Computed values

tetragonal Bi2 Cl1 O4 Pr1 (space group P4/mmm); r2SCAN; maximum phonon frequency: 558 cm-1; maximum ωLO(Γ): 527 cm-1; average phonon frequency ⟨ω⟩: 249 cm-1; ΘD from the first moment of the phonon DOS: 478 K; maximum phonon gap width Δω_max: 0 cm-1; energy of zero-point lattice vibrations: 46.3 meV per atom
orthorhombic Bi1 Ca2 Sb1 Zn1 (space group Cmc2₁); r2SCAN+rVV10; maximum phonon frequency: 245 cm-1; average phonon frequency ⟨ω⟩: 124 cm-1; ΘD from the first moment of the phonon DOS: 237 K; maximum phonon gap width Δω_max: 0 cm-1; energy of zero-point lattice vibrations: 23.0 meV per atom; specific heat cv at 298 K: 0.253 J/g·K